Calculated properties

4H-carborundum, O_i–O_i pair, 4H polytype, charge 0, Cs symmetry, local vibrational mode: the 2nd highest of 4 by r²SCAN -> ¹⁶O → ¹⁸O isotope shift of the harmonic frequency (both defect O atoms substituted) -28.0 cm-1, Δν_harm (¹²C→¹³C, one C at 1.39 Å from defect O) -17.4 cm-1
corundum (aluminium oxide), N_O–N_O pair, charge +2, C1 symmetry, local vibrational mode: the only one, mainly a stretch of N-N by r²SCAN (remark: its lab check passed, but had no case like this) -> harmonic isotopic shift on replacing both ¹⁴N atoms of the defect with ¹⁵N -45.6 cm-1
monoclinic HfO2 (space group P21/c), Sn on Hf's site next to interstitial O, charge +1, C1 symmetry, local vibrational mode: the only one, mainly a stretch of O-O by r²SCAN (remark: its lab check passed, but had no case like this) -> change in harmonic vibrational frequency upon ¹⁸O labeling of the ¹⁶O atom of the defect -22.5 cm-1, ν_harm(¹⁸O) − ν_harm(¹⁶O) for substitution of one oxygen atom 1.40 Å from the O of the defect -27.2 cm-1
elemental silicon (Si), Au_Si–F_i pair, charge -1, C1 but nearly Cs symmetry, local vibrational mode: the only one, mainly a stretch of Si-F by r²SCAN -> harmonic frequency shift on substituting ³⁰Si for ²⁸Si at a neighboring site 1.63 Å from the defect F atom -10.0 cm-1
diamond-cubic Ge (space group Fd-3m), N on Ge's site next to Sb on Ge's site, at the measured lattice, charge 0, C3v symmetry, local vibrational mode: the only one, 2-fold degenerate by r²SCAN -> ν_harm(¹⁵N) − ν_harm(¹⁴N) for isotopic substitution of the defect N -17.6 cm-1
indium gallium zinc oxide (InGaZnO4) (space group P2/m, No. 10), Si_Ga–V_Ga pair, Ga and Zn ordered in rows, charge -2, C1 symmetry, local vibrational mode: the 3rd highest of 4, mostly of atoms other than the defect's Si by r²SCAN (remark: its lab check passed, but had no case like this) -> harmonic vibrational frequency shift on substituting ³⁰Si for the defect's ²⁸Si -2.2 cm-1
beta-trisilicon tetranitride, B_Si, charge 0, Cs symmetry, local vibrational mode: the highest of 2, in a phonon gap by r²SCAN (remark: its lab check passed, but had no case like this) -> Δω_harm (¹¹B→¹⁰B at defect B) 7.8 cm-1
β-gallia (space group C2/m, No. 12), Hf_Ga–H_i pair, charge 0, at a 6-fold site of Ga, Cs symmetry, local vibrational mode: the 3rd highest of 3 by r²SCAN -> harmonic frequency shift on replacing the defect's hydrogen with deuterium -304.5 cm-1, H/D wavenumber ratio in the harmonic approximation on deuteration of the defect 1.361
2H-tungsten(IV) selenide (space group P63/mmc, No. 194), V_Se–H_i pair, 2H polytype, at the measured lattice, charge +1, C3v symmetry, local vibrational mode: the 2nd highest of 2, 2-fold degenerate by r²SCAN -> harmonic frequency shift on replacing the defect's hydrogen with deuterium -237.7 cm-1, H/D wavenumber ratio in the harmonic approximation on deuteration of the defect 1.412
gallium(III) arsenide (GaAs), S_As–Si_As pair, charge 0, Cs symmetry, local vibrational mode: the highest of 3 by r²SCAN -> harmonic vibrational frequency shift on substituting ³⁰Si for the defect's ²⁸Si -10.7 cm-1
hafnium zirconate (HfZrO4) (space group Pc, No. 7), Mg_Hf–H_i pair, polar orthorhombic phase, Hf and Zr in alternate (001) planes, charge -1, C1 symmetry, local vibrational mode: the highest of 2, mainly a stretch of O-H by r²SCAN -> harmonic frequency shift on replacing the defect's hydrogen with deuterium -993.1 cm-1, H/D wavenumber ratio in the harmonic approximation on deuteration of the defect 1.375, Δω_harm (¹⁶O → ¹⁸O at an O site 0.97 Å from the defect H) -11.3 cm-1
α-quartz silicon dioxide, Al_Si–C_Si pair, charge -1, C1 symmetry, local vibrational mode: the 2nd highest of 5, in a phonon gap by r²SCAN (remark: its lab check passed, but had no case like this) -> change in harmonic wavenumber when the defect's carbon-12 atom is replaced by carbon-13 -4.3 cm-1, Δω_harm (¹⁶O → ¹⁸O at an O site 1.43 Å from the defect C) -9.5 cm-1
wurtzite GaN (space group P63mc), B on Ga's site next to Mg on Ga's site, charge -1, C1 symmetry, local vibrational mode: the 2nd highest of 8 by r²SCAN (remark: may lie within the host's longitudinal optical band) -> Δω_harm (¹¹B→¹⁰B at defect B) 11.2 cm-1
hexagonal lanthanum(III) oxide, Ge_La–N_O pair, charge +2, at a 4-fold site of O, C1 symmetry, local vibrational mode: the highest of 3 found about its light atoms, an asymmetric O-N-Ge stretch by r²SCAN (remark: its lab check passed, but had no case like this; further local modes may be missing) -> ν_harm(¹⁵N) − ν_harm(¹⁴N) for isotopic substitution of the defect N -16.9 cm-1, Δω_harm (¹⁶O → ¹⁸O at an O site 1.51 Å from the defect N) -13.5 cm-1
baddeleyite (zirconium oxide), Cl_O–N_O pair, charge +3, at a 3-fold site of O, C1 symmetry, local vibrational mode: the only one, mainly a stretch of O-N by r²SCAN (remark: its lab check passed, but had no case like this) -> ν_harm(¹⁵N) − ν_harm(¹⁴N) for isotopic substitution of the defect N -18.6 cm-1, Δω_harm (¹⁶O → ¹⁸O at an O site 1.38 Å from the defect N) -24.7 cm-1
zinc-blende SiGe, C_i, an ordered alloy, charge -1, Cs symmetry, local vibrational mode: the highest of 3 by r²SCAN -> change in harmonic wavenumber when the defect's carbon-12 atom is replaced by carbon-13 -33.4 cm-1